Calculated properties

| crystal | symmetry | case | functional | volume [Å³ per atom] |
|---|---|---|---|---|
| Ta<sub>6</sub>RuCo | Pm-3 | - | HISS | 16.3 |
| ScIn<sub>2</sub>Al | P4/mmm | - | DFT-PBEsol | 20.2 |
| V<sub>2</sub>In | I4/mmm | +1.5% strain applied along the [001] axis | PET-OMat-S (machine-learned potential) | 16.4 |
| BGaAl<sub>3</sub>As<sub>5</sub> | Imm2 | - | DFT (LDA) | 20.4 |